LAK on r2SCAN geometries gives an O atom (bonded to 4 Zn; 2.43 Å from the defect) at an O vacancy (charge 0; the missing O was bonded to 1 In, 1 Ga and 2 Zn; nearest metals Zn at 1.5 Å, Ga at 2.0 Å, Zn at 2.3 Å, In at 2.9 Å and Ga at 3.3 Å) in am-InGaZnO4 (remark: such values missed their lab check; a learned potential made the glass) a quadrupole coupling C_Q of ¹⁷O of -1.57 MHz.